With DFT-r2SCAN, we obtain for Li2 Pd1 Sb1 in F-43m a shear modulus μ of 31.7 GPa, an elastic modulus (E) of 83.0 GPa, a Poisson ratio of 0.31, a calculated density of 6.30 g/cm3, a B of 73.2 GPa and an elastic anisotropy index Aᵁ of 3.6.

Calculations on Mg1 Pd6 W1 in P4/mmm with DFT-r2SCAN (remark: metallic, and in good metals electrons carry most of the heat) yield an electronic thermal conductivity from the Wiedemann–Franz law at 300 K of 19 W/m-K, a ratio of bulk to shear moduli (K/G) of 2.11, a longitudinal sound velocity vL of 5.03 km/s, a shear wave velocity of 2.71 km/s, an average sound velocity of 3.03 km/s, a ΘD of 365 K and a minimal lattice thermal conductivity (k_min) of 0.96 W/m-K.